{"formula": "Sc3GaSi", "sg": "#221", "xc": "r2SCAN meta-GGA", "formation enthalpy [eV/atom]": -0.22}
{"formula": "In4Ga3AlN8", "sg": "Pm", "xc": "MACE-MPA-0 (machine-learned potential)", "formation enthalpy [eV/atom]": -0.31}
{"formula": "Ta2Nb4C3", "sg": "#8", "xc": "DFT (PBE)", "formation enthalpy [eV/atom]": -0.58}
{"formula": "Ga4P3As", "sg": "Amm2", "xc": "PET-OMat-S (machine-learned potential)", "formation enthalpy [eV/atom]": -0.39}
{"formula": "KEuPd5Cu5", "sg": "#35", "xc": "DFT (PBEsol)", "formation enthalpy [eV/atom]": -0.17}
{"formula": "InPbAsI2", "sg": "#187", "xc": "optB88-vdW", "formation enthalpy [eV/atom]": -0.45}
{"formula": "lacunar spinel V4GaS8", "sg": "#216", "xc": "r2SCAN meta-GGA", "remark": "doubtful: it includes the strain energy of another functional's geometry", "formation enthalpy [eV/atom]": -1.14}
{"formula": "tetragonal WO3", "sg": "P4/ncc", "expt.": "WO3 (yellow, P21/c): formation enthalpy -840 kJ/mol (298 K)", "xc": "r2SCAN meta-GGA", "formation enthalpy [eV/atom]": -2.31}
{"formula": "ScGaAl2O6", "sg": "#6", "xc": "RPBE", "remark": "doubtful: it includes the strain energy of another functional's geometry", "formation enthalpy [eV/atom]": -2.57}
{"formula": "tungsten disilicide (WSi2)", "sg": "#191", "expt.": "WSi2 (I4/mmm): formation enthalpy -91.8 kJ/mol", "xc": "LAK", "remark": "doubtful: it includes the strain energy of another functional's geometry", "formation enthalpy [eV/atom]": 0.52}
{"formula": "Co6TaGeSi", "sg": "#174", "xc": "PW91", "formation enthalpy [eV/atom]": -0.13}
{"formula": "ordered Mg0.75Zn0.25O", "sg": "#156", "xc": "DFT-LDA", "formation enthalpy [eV/atom]": -2.66}
{"formula": "Sc2AlAs3", "sg": "#187", "xc": "MACE-MPA-0 (machine-learned potential)", "formation enthalpy [eV/atom]": -0.84}
{"formula": "SnTa2S4Se2", "case": "sheet", "xc": "DFT (PBE)", "remark": "doubtful: it includes the strain energy of another functional's geometry", "formation enthalpy [eV/atom]": -0.72}
{"formula": "Dy2MnFe4Ge8", "sg": "#164", "xc": "DFT (PBE)", "formation enthalpy [eV/atom]": -0.24}
{"formula": "Au2Ta2P3Cl3", "sg": "Amm2", "xc": "DFT (PBEsol)", "formation enthalpy [eV/atom]": -0.43}